Simulation summary

Crystal & Symmetry & System & Functional & Remark & Result \\
\hline
(0 1 0) Sc2Zr2O7 surface & C2/m, monoclinic & 8.9 Å film & HSE12 & - & EA 2.29 eV \\
Ga8BiSe7 & P-3m1, trigonal & middle pair & vdW-DF & doubtful: it includes the strain energy of another functional's geometry & pair interaction energy (negative = attractive) -0.128 eV \\
rock-salt tin telluride & Fm-3m, cubic & Ti_Sn, 1 in 16 & DFT-HSE06 & doubtful: it includes the strain energy of another functional's geometry & substitution energy E_sub -0.32 eV \\
Rh2Co3Ni & P3m1, trigonal & - & DFT-PBEsol & - & c13 143.7 GPa; c33 436.2 GPa; c44 96.21 GPa; maximum site-projected spin moment 1.784 Bohr magnetons; isotropic Poisson ratio (VRH) 0.296; polycrystalline longitudinal sound velocity 6.201 km/s \\